PBEsol on HSE06 geometries predicts that the Sc-W pair (Sc_Hf–W_Hf) in monoclinic HfO2 (charge -1, spin 1, about C1 symmetry, nucleus: Hf with 7 O at 2.05 to 2.25 Å, 3.41 Å from the atom with the most spin) (remark: hardly checked against measurements for such a metal; the isotropic part lacks core polarization) has an isotropic hyperfine coupling constant of ¹⁷⁷Hf of 10.8 MHz and a dipolar ¹⁷⁷Hf hyperfine coupling constant T (A∥ = a_iso + 2T) of 0.28 MHz.